DFT results

Within r²SCAN+rVV10, the Fm-3m Cu(111)/Fm-3m Mg2Ge(111) interface is found to have a shortest interfacial contact distance of 2.55 Å and an interface dipole potential of 1.98 eV.